DFT (r2SCAN) predicts that HfTi₂C [No. 166] has a λ at the reflectance dip of 520 nm and a reflectivity at the dip wavelength of 39 %.

DFT (r2SCAN) predicts that Sr2Zn3In [Fmmm] has a λ at the reflectance dip of 430 nm and a reflectivity at the dip wavelength of 23 %.

r2SCAN+rVV10 predicts that La₆Ge₂PSe₃ [No. 12] has a λ at the reflectance dip of 600 nm and a reflectivity at the dip wavelength of 27 %.

DFT (r2SCAN) gives SrAgO₂ [No. 123] a λ at the reflectance dip of 500 nm and a reflectivity at the dip wavelength of 12 %.

DFT (r2SCAN) predicts that Sc₆Ni₅Al [No. 65] has a λ at the reflectance dip of 610 nm and a reflectivity at the dip wavelength of 36 %.

DFT (r2SCAN) gives Sc8C4N [R-3m] a λ at the reflectance dip of 690 nm and a reflectivity at the dip wavelength of 38 %.

DFT (r2SCAN) predicts that Mn2Rh4GaGe [R-3m] has a λ at the reflectance dip of 400 nm and a reflectivity at the dip wavelength of 38 %.

DFT (r2SCAN) predicts that Sc2Zr2Ir3 [R-3m] has a λ at the reflectance dip of 440 nm and a reflectivity at the dip wavelength of 39 %.

r2SCAN+rVV10 predicts that Cs₂AgInAt₆ [No. 225] has a λ at the reflectance dip of 540 nm and a reflectivity at the dip wavelength of 14 %.

DFT (r2SCAN) predicts that Ba₂PdGa₂ [No. 12] has a λ at the reflectance dip of 420 nm and a reflectivity at the dip wavelength of 41 %.

r2SCAN+U predicts that LiTi₂O₄ [No. 10] has a λ at the reflectance dip of 660 nm and a reflectivity at the dip wavelength of 7 %.

DFT (r2SCAN) predicts that Sc2VCo3 [R-3m] has a λ at the reflectance dip of 610 nm and a reflectivity at the dip wavelength of 55 %.

DFT (r2SCAN) predicts that Sr₂CaPd₃As₄ [No. 115] has a λ at the reflectance dip of 500 nm and a reflectivity at the dip wavelength of 26 %.

DFT (r2SCAN) predicts that Ti₂NiIr [No. 69] has a λ at the reflectance dip of 590 nm and a reflectivity at the dip wavelength of 45 %.

DFT (r2SCAN) gives Sr₄ZnSi₃ [No. 25] a λ at the reflectance dip of 650 nm and a reflectivity at the dip wavelength of 36 %.

DFT (r2SCAN) predicts that B2 GdAu has a λ at the reflectance dip of 410 nm and a reflectivity at the dip wavelength of 25 %.

DFT (r2SCAN) predicts that SrIrAs [No. 109] has a λ at the reflectance dip of 650 nm and a reflectivity at the dip wavelength of 45 %.

DFT (r2SCAN) predicts that LaPd₂Ag₃ [No. 191] has a λ at the reflectance dip of 420 nm and a reflectivity at the dip wavelength of 46 %.

DFT (r2SCAN) predicts that ScPdAgZn [No. 216] has a λ at the reflectance dip of 570 nm and a reflectivity at the dip wavelength of 27 %.

DFT (r2SCAN) gives ScMg₃Pd₁₂ [No. 123] a λ at the reflectance dip of 670 nm and a reflectivity at the dip wavelength of 52 %.

DFT (r2SCAN) predicts that HoCo₂B₂ [No. 139] has a λ at the reflectance dip of 410 nm and a reflectivity at the dip wavelength of 36 %.

DFT (r2SCAN) predicts that Mg₃Ag₄ [No. 148] has a λ at the reflectance dip of 560 nm and a reflectivity at the dip wavelength of 61 %.

DFT (r2SCAN) gives Zr₂CuAl [No. 38] a λ at the reflectance dip of 410 nm and a reflectivity at the dip wavelength of 40 %.

DFT (r2SCAN) predicts that LaAu₂Ga₂ [No. 139] has a λ at the reflectance dip of 400 nm and a reflectivity at the dip wavelength of 45 %.